According to DFT-PBEsol, Ra2SO (Imm2) has an average ε∞ of 4.963 and a polarization-averaged long-wavelength refractive index of 2.228.

At the DFT-PBEsol level, BaRu₂Sn (R3̄m, no. 166) shows a net magnetization of 0.17 Bohr magnetons per atom.

At the rev-vdW-DF2 level, Ge3SbGaTe6 (R3m) shows a density of electronic states g(E) within roughly 0.4 eV on either side of the Fermi level of 0.343 states/eV per atom.

At the BEEF-vdW level, TiRe₃S₆Te₂ (P3m1, no. 156) shows a net magnetization of 0.00 Bohr magnetons per atom.

At the DFT-PBEsol level, Cd₅SSe₂Te₂ (I4mm, no. 107) shows a cell volume per atom of 24.0 Å³ per atom.

According to DFT (LDA), V₃Pb (Cmcm, no. 63) has a density of electronic states g(E) within roughly 0.2 eV on either side of the Fermi level of 1.043 states/eV per atom.

According to hybrid DFT (HSE06), K₂CuIrH₆ (P3̄m1, no. 164) (-0.5% biaxial strain in the (0001) plane) has a calculated band-gap energy of 3.25 eV.

At the DFT-PBEsol level, ScNiAs (F-43m) shows a direction-averaged hole mass mh (harmonic mean) of 0.307 m_0, a VRH shear modulus G of 74.52 GPa, an aggregate Young's modulus Y (VRH) of 187.6 GPa, a second-order elastic constant C11 of 222.4 GPa and a second-order elastic constant C12 of 82.88 GPa.